Simulation summary

formula, symmetry, case, method, remark, result
NaO3, P2_1, at 20 GPa, AM05, doubtful: the cell's symmetry or starting geometry may have kept it from a lower structure, "near-Fermi-level density of states (DOS, window half-width ≈ 0.2 eV) 0.549 states/eV per atom"
CsCl-type CoTi, -, +4.5% shear strain between [001] and [110], LDA, -, "near-Fermi-level density of states (DOS, window half-width ≈ 0.2 eV) 1.325 states/eV per atom; mean carrier speed at the Fermi energy 3.224 10⁵ m/s; largest atomic spin magnetic moment 0.000 μ_B"
RuCoNiAl3, P4mm, "+2% biaxial strain in the (001) plane, other dimensions held", r2SCAN+rVV10, -, "near-Fermi-level density of states (DOS, window half-width ≈ 0.2 eV) 0.368 states/eV per atom; strain energy E_s 12.98 meV per atom; average of the two in-plane principal stresses (tension taken as positive) 8.216 GPa"
GaRuMg, Pmmm, -, SG4, -, "near-Fermi-level density of states (DOS, window half-width ≈ 0.2 eV) 0.625 states/eV per atom; mean carrier speed at the Fermi energy 4.349 10⁵ m/s; Voigt–Reuss–Hill shear modulus 52.85 GPa; modulus of elasticity (Hill average) 136.5 GPa; Voigt-Reuss-Hill Poisson ratio ν_VRH 0.292; longitudinal wave speed c_L in a polycrystal 5.464 km s⁻¹"
TiTaWC3, P-6, -, PBEsol, -, "near-Fermi-level density of states (DOS, window half-width ≈ 0.2 eV) 0.924 states/eV per atom; Voigt–Reuss–Hill shear modulus 138.2 GPa; modulus of elasticity (Hill average) 359.0 GPa; elastic constant C11 481.6 GPa; elastic constant C12 196.7 GPa; elastic constant C13 149.1 GPa"
Sn2Rh2Sr, I4/mmm, on the lattice of SrAg2Sn2, r2SCAN+SOC, -, "near-Fermi-level density of states (DOS, window half-width ≈ 0.2 eV) 0.710 states/eV per atom"
Co4NiTa, F-43m, -, WC, -, "near-Fermi-level density of states (DOS, window half-width ≈ 0.2 eV) 1.745 states/eV per atom; DOS spin polarization near E_F -66.27 %; largest atomic spin magnetic moment 1.054 μ_B"
CuLaAg, P4/nmm, on the lattice of MgLaCu, HSE06, -, "near-Fermi-level density of states (DOS, window half-width ≈ 0.2 eV) 0.695 states/eV per atom"
Ga2In2N3Sb, R3m, -, r2SCAN+SOC, -, "near-Fermi-level density of states (DOS, window half-width ≈ 0.2 eV) 0.112 states/eV per atom"
L12 Rh3Sc, -, -, r2SCAN, -, "near-Fermi-level density of states (DOS, window half-width ≈ 0.2 eV) 0.807 states/eV per atom; mean carrier speed at the Fermi energy 4.381 10⁵ m/s"
MnW2S4Se2, P3m1, -, TASK, not the ground state, "near-Fermi-level density of states (DOS, window half-width ≈ 0.2 eV) 0.122 states/eV per atom; DOS spin polarization near E_F 99.21 %; largest atomic spin magnetic moment 3.629 μ_B"
Al2AuPt2Zr3Mg, Amm2, -, WC, -, "near-Fermi-level density of states (DOS, window half-width ≈ 0.2 eV) 0.408 states/eV per atom"
TiCoIrSn, I-4m2, -, LDA+SOC, "doubtful: the average over energy may be far from the value at the Fermi level itself, and can even change the other way", "near-Fermi-level density of states (DOS, window half-width ≈ 0.2 eV) 0.774 states/eV per atom"
HgIn4SeTe2, P2/m, at 4 GPa, r2SCAN, -, "near-Fermi-level density of states (DOS, window half-width ≈ 0.2 eV) 0.344 states/eV per atom"
ZrAs, P63mc, -, LDA, -, "near-Fermi-level density of states (DOS, window half-width ≈ 0.2 eV) 1.725 states/eV per atom; mean carrier speed at the Fermi energy 1.674 10⁵ m/s; energy difference ΔE with respect to the P63/mmc phase 900.0 meV per atom"
PtTiS2Se2, P-3m1, -, HSE06+D3(BJ), -, "near-Fermi-level density of states (DOS, window half-width ≈ 0.2 eV) 0.119 states/eV per atom"
ordered Sn0.4Si0.6, Imm2, at 3 GPa, PBEsol, -, "near-Fermi-level density of states (DOS, window half-width ≈ 0.2 eV) 0.082 states/eV per atom"
Hf2S, P-3m1, -, r2SCAN, -, "near-Fermi-level density of states (DOS, window half-width ≈ 0.2 eV) 0.252 states/eV per atom; mean carrier speed at the Fermi energy 5.342 10⁵ m/s; Voigt–Reuss–Hill shear modulus 68.61 GPa; modulus of elasticity (Hill average) 177.3 GPa; elastic constant C11 224.3 GPa; elastic constant C12 94.92 GPa"
V2AlC MAX phase, P63/mmc, "-1.5% biaxial strain in the (10-10) plane, other dimensions held", LDA, -, "near-Fermi-level density of states (DOS, window half-width ≈ 0.2 eV) 0.541 states/eV per atom"
Mg2Si, P63/mmc, -, LDA, -, "near-Fermi-level density of states (DOS, window half-width ≈ 0.2 eV) 0.398 states/eV per atom"
Ti2O, Cmcm, -, SCAN, -, "near-Fermi-level density of states (DOS, window half-width ≈ 0.2 eV) 0.378 states/eV per atom"
SnAu2Sb, R-3m, -1.5% biaxial strain in the (11-20) plane, optB88-vdW, -, "near-Fermi-level density of states (DOS, window half-width ≈ 0.2 eV) 0.494 states/eV per atom; mean carrier speed at the Fermi energy 9.710 10⁵ m/s; strain energy E_s 2.682 meV per atom; average of the two in-plane principal stresses (tension taken as positive) -1.273 GPa"
AlCuV2, I4/mmm, -, MS-B86bl, -, "near-Fermi-level density of states (DOS, window half-width ≈ 0.2 eV) 0.692 states/eV per atom; mean carrier speed at the Fermi energy 3.594 10⁵ m/s"
Sc6O, P-31m, -, r2SCAN, -, "near-Fermi-level density of states (DOS, window half-width ≈ 0.2 eV) 1.440 states/eV per atom"